{"compound": "polar orthorhombic (Pca21) ZrO2 with Sn on 6.25% of the cation sites", "system": "(111) film at +2% biaxial strain, one quasi-random Zr30Sn2O64 cell, uniform polarization reversal through the tetragonal structure", "method": "HSE06 on r²SCAN+rVV10 geometries", "remark": "not checked against measurements", "transition-state energy for polarization switching, relative to the initial polar state [meV per formula unit]": 33.4}
{"compound": "gas-phase ion-pair formation e⁻ + Cr(CO)4(NCMe) → Cr(CO)3(NCMe)⁻ + CO⁺ + e⁻", "system": "NCMe: acetonitrile", "method": "ωB97M-V//ωB97X-D3(BJ)", "remark": "not checked against measurements", "thermodynamic threshold (T = 0 K) [eV]": 13.91}
{"compound": "gas-phase Co(acac)2 + O -> Co(CH₃C(O)CHC(CH₂)O)(acac) + OH", "system": "acac: acetylacetonate", "method": "PW6B95-D3(BJ)//ωB97X-D3(BJ)", "remark": "the same calculation in ωB97M-V missed its lab check on activation energies", "activation enthalpy at 298 K (from separated reactants, sextet path) [kJ/mol]": 7.7}
{"compound": "hydroxylated anatase TiO₂(001) at a terminal OH coverage of 4.7 nm⁻²", "system": "surface O atom (bonded to H and 2 Ti; 1.2 Å below the adsorbate-free surface's top heavy atom) beside intact adsorbed MoF6, surface coverage 0.78 nm⁻²", "method": "r²SCAN+rVV10", "remark": "the real surface's full reconstruction is left out; at best metastable, as a reacted form is lower", "oxygen–hydrogen bond length [Å]": 0.98, "minimum bond distance r_min(O–Ti) [Å]": 1.89, "longest O–Ti bond [Å]": 2.12}
{"compound": "gas-phase dissociative electron attachment e⁻ + La(SiMe3)Cl2 → La(SiMe3)Cl + Cl⁻", "method": "r²SCAN-D4//ωB97X-D3(BJ)", "remark": "not checked against measurements", "thermodynamic threshold (T = 0 K) [eV]": 1.87}
{"compound": "SiBr₃CH₃(ads) → SiBr₃(ads) + CH₃(ads) on TiSi(210) (Si termination, cell axes b < c < a)", "method": "harmonic transition-state theory on optB88-vdW//rev-vdW-DF2", "remark": "the same calculation in rev-vdW-DF2 missed its lab check on barriers; only an estimate, as no saddle converged", "log10 of the forward rate constant in s⁻¹ at 200 °C": 6.0, "log10 of the forward rate constant in s⁻¹ at 300 °C": 7.3, "log10 of the forward rate constant in s⁻¹ at 400 °C": 8.1, "log10(k_rev/s⁻¹) at 300 °C, per site at unit coverages": 1.4, "log₁₀ of the surface reaction probability per collision from the gas phase at 300 °C": -2.2}
{"compound": "the reaction AlH2(acac)* → AlH2* + acac* on Ir(111)", "system": "acac: acetylacetonate", "method": "harmonic transition-state theory on r²SCAN+rVV10//rev-vdW-DF2", "remark": "the same calculation in rev-vdW-DF2 missed its lab check on barriers; a bond is so stretched that an adsorbate may be little more than its pieces; the barrier may be far too high, as the path may not begin at the reactant's lowest pose", "log10 of the forward rate constant in s⁻¹ at 200 °C": -13.3, "log10 of the forward rate constant in s⁻¹ at 300 °C": -9.0, "log10 of the forward rate constant in s⁻¹ at 400 °C": -6.0, "log10(k_rev/s⁻¹) at 300 °C, per site at unit coverages": 4.8}
{"compound": "O-vacancy–2F complex near the interface of a Si₄O₅N₂ overlayer on Si(001)", "system": "d_int = 4.7 Å (in a-Si₄O₅N₂, from interface #1)", "method": "HISS", "remark": "one site in one model; shallow levels aren't counted; its depth differs with its charge", "Fermi-level-independent charge state within the band gap of Si [e]": 0.00}
{"compound": "reactant adduct in the vapor-phase protolysis step Ti(CH₃)Cl₃ + N₂H₄ → Ti(NH₂NH)Cl₃ + CH₄", "system": "calculated as a singlet", "method": "ωB97X-D3(BJ)", "scissile Ti–C bond distance [Å]": 2.04, "Mayer bond order of the Ti–C bond broken in the reaction": 1.19, "scissile H–N bond distance [Å]": 1.02, "Mayer bond order of the H–N bond broken in the reaction": 0.95, "Ti–N distance (bond formed in the reaction) [Å]": 2.28, "Ti-N Mayer bond order (bond formed by the reaction)": 0.42}
{"compound": "the product complex of the gas-phase ligand exchange WH2Cp2 + TiCl4 → WHCp2Cl + TiHCl3", "system": "singlet", "method": "ωB97X-D3(BJ)", "Ti–H distance (bond formed in the reaction) [Å]": 1.64, "Ti-H Mayer bond order (bond formed by the reaction)": 0.90}
{"compound": "atomic N on F/Si(111) with a single F bonded to each top Si atom", "system": "coverage of 0.87 nm⁻²", "method": "r²SCAN+rVV10", "remark": "an idealized termination", "surface preparation energy (distortion to the adsorption geometry) [eV]": 3.52, "ΔE_int of the deformed adsorbate and slab [eV]": -7.85, "non-local van der Waals contribution to the adsorption energy [eV]": -0.11, "ΔZPE of adsorption [eV]": 0.12, "highest harmonic vibrational frequency of the adsorbate [cm^-1]": 923}
{"compound": "wurtzite AlN", "space_group": "P63mc", "system": "C on N's site next to a vacancy of Al, net spin 1 μB at charge +1 and 0 μB at charge 0, in a metastable form at charge +1", "method": "HSE06 hybrid DFT", "remark": "it has rearranged away from the named sites; one charge is never the lowest (negative U); the same atoms are lower as another defect", "total mass-weighted distortion ΔQ (+1/0) [amu^½ Å]": 1.74, "maximum displacement of any atom between the q = +1 and q = 0 geometries [Å]": 0.18}
{"compound": "W-on-Al substitutional defect at a CsCl-type NiAl Σ5 (210)[001] symmetric tilt CSL boundary", "system": "number of solute atoms per unit GB area = 1.36 nm⁻²", "method": "r2SCAN meta-GGA", "shortest W-Ni contact [Å]": 2.50, "shortest W-Al contact [Å]": 2.81, "net atomic charge of the W solute from Bader analysis [e]": -0.12, "expansion normal to the boundary relative to the clean boundary [Å]": -0.01}
{"compound": "non-crystalline In-Zn oxide of metal composition In:Zn = 1:2", "system": "O atom (neighbours Zn at 1.98 Å (which has 5 O), Zn at 1.98 Å (4 O), In at 2.14 Å (5 O), In at 2.17 Å (5 O)), sample from quench run 3, no defects, structurally rearranged to lower energy, line broadening of 1 eV, absolute energy scale set by the measured peak of ZnO", "method": "r²SCAN with a full core hole", "remark": "not checked against measurements; a learned potential made the glass", "O K-edge σ_abs at peak 1 of 3 [Mb]": 1.17, "O K-edge absorption cross section at the 2nd of 3 peaks [Mb]": 0.74, "O K-edge XANES intensity at the top of peak 3 of 3 (as a cross section) [Mb]": 0.54}
{"compound": "cleavage of the Si–N bond by aqueous H₂F₃⁻ in the Si(CH₂SiH₃)(OH)₂-NHSiH₃ cluster model of SiCN", "system": "microsolvated by 3 extra waters, 1 mol/L etchant, associative route", "method": "B3LYP-D4/C-PCM", "remark": "this method missed its lab check; ωB97M-V's Si-N barriers are far below those from measured etch rates", "Gibbs free energy increase at 25 °C between the two points that define the ωB97M-V barrier [kJ/mol]": 58.4}
{"compound": "(110) surface of molybdenum with a 2×1 superstructure of oxygen in threefold hollows at half-monolayer coverage", "system": "C atom (bonded to 3 H and N; one of 6 alike) of intact adsorbed ZrCp(NMe2)3, surface coverage 0.89 nm⁻²", "method": "PBEsol ΔSCF on r²SCAN+rVV10 geometries", "remark": "not checked against measurements; at best metastable, as a reacted form is lower", "C 1s binding energy plus the adsorbate-free surface's work function, minus the 1s binding energy of C bonded to 3 H and N in gas-phase ZrCp(NMe2)3 [eV]": -0.46}
{"compound": "amorphous InGaZnO₄ with a low mass density of 5.53 g cm⁻³", "system": "Ga atom (bonded to 5 O; 2.34 Å from the defect) at interstitial H (charge +1; as a hydroxyl; nearest metals Ga at 2.3 Å, Zn at 2.4 Å, Zn at 2.5 Å, Zn at 2.5 Å and Ga at 2.9 Å)", "method": "HSE06 on r²SCAN geometries", "remark": "such values missed their lab check; a learned potential made the glass", "⁷¹Ga quadrupole coupling constant (C_Q) [MHz]": 15.3}
{"compound": "gaseous AgC10H17N2 in the saturated vapor over solid Ag4(C10H17N2)4 (C10H17N2 has SMILES CC1(C)CC2CC(C)(C)[N-]C2=N1)", "system": "molecular crystal, space group Fddd, 2 formula units per primitive cell, an ordered model of a disordered crystal", "method": "rev-vdW-DF2", "remark": "this method missed its lab check on differences between like compounds; melting and decomposition are ignored; this method overstates metal-organics' vapor pressures, on average over tenfold; this functional's sublimation energies depend on the pseudopotentials", "mole fraction in the saturated vapor at a total pressure of 1 Torr": 6.8e-11}
{"compound": "amorphous oxide with a metal composition of In:Ga:Zn = 1:1:4", "system": "O atom (bonded to 1 In and 3 Zn; 3.05 Å from the defect) at an O vacancy holding two H (charge +2; as one H on metal and a hydroxyl; the missing O was bonded to 1 In, 1 Ga and 2 Zn; nearest metals Ga at 1.9 Å, Zn at 2.0 Å, In at 2.6 Å, Ga at 3.3 Å and Zn at 3.5 Å)", "method": "r2SCAN meta-GGA", "remark": "such values missed their lab check; a learned potential made the glass; the structure isn't a minimum in HSE06", "nuclear quadrupole coupling constant C_Q of ¹⁷O [MHz]": 3.02, "quadrupolar asymmetry parameter η_Q": 0.58}
{"compound": "Al₃O₃N glass", "system": "reaction Al-O + H2 → Al-H + H-O of one molecule with one Al-O bond, single representative site, d(Al–O) = 1.76 Å, attacked Al coordination: 2 O + 2 N, leaving O coordination: 3 Al, ∠Al–O–Al = 93° and 137° to the breaking bond", "method": "r²SCAN+rVV10", "remark": "not checked against measurements; a learned potential made the glass; the search is unsure in glasses with a metal", "ΔE(free molecule + empty glass → pre-reaction complex) [eV]": 0.59}
{"compound": "fluorinated wurtzite ZnO(10-10), with 11.9 F per nm²", "system": "ligand transfer F* + MoO2Cl2 → Cl* + MoO2FCl, which hands Cl to a top Zn atom (originally bonded to 4 F and 1 O), 1.34 nm² cell", "method": "ωB97M-V//r²SCAN+rVV10", "remark": "r2SCAN+rVV10 missed its lab check on barriers; a lower path may exist; a more strongly bound state lies off this path; includes a rearrangement after desorption; other bonds change too; the surface is metastable, as it has a lower form", "overall barrier including desorption (largest rise from any state to a later one) [eV]": 0.39}
{"compound": "gas-phase TS connecting RuOF₄ + CH₃CH(CH₃)OH with RuO(CH₃CH(CH₃)O)F₃ + HF by protolysis", "system": "reaction path with 2S+1 = 1", "method": "ωB97X-D3(BJ)", "length of the breaking Ru–F bond [Å]": 2.14, "MBO of the breaking Ru–F bond": 0.47, "length of the breaking H–O bond [Å]": 1.17, "MBO of the breaking H–O bond": 0.51, "distance between the Ru and O atoms of the bond being made [Å]": 2.00, "Mayer bond order (MBO) of the Ru–O bond being formed": 0.66}
{"compound": "ZrHfO₄", "space_group": "Pc", "system": "Hf-site Rh, polar orthorhombic phase, Hf and Zr in alternate (001) planes, charge +1, spin 1, about C1 symmetry, nucleus: O with 1 Rh at 1.80 Å, 1 Hf at 2.48 Å and 1 Zr at 2.51 Å, 1.8 Å from the atom with the most spin", "method": "DD-PBE0 on HSE06 geometries", "isotropic hyperfine parameter a for ¹⁷O [MHz]": -21.3, "¹⁷O dipolar hyperfine coupling T (A∥ = a_iso + 2T) [MHz]": 24.5, "e²qQ/h for ¹⁷O [MHz]": 2.52, "Voronoi spin population of the atom [electrons]": 0.602}
{"compound": "bond scission in Mo(CO)₅* to give Mo(CO)₄* and CO* on a β-Mo₂N(001) slab terminated by Mo and N atoms", "method": "harmonic transition-state theory on r²SCAN+rVV10//rev-vdW-DF2", "remark": "the same calculation in rev-vdW-DF2 missed its lab check on barriers; a bond is so stretched that an adsorbate may be little more than its pieces; a ligand is bound by another atom than usual; only an estimate, as no saddle converged", "log10(k_rev/s⁻¹) at 300 °C, per site at unit coverages": 11.4}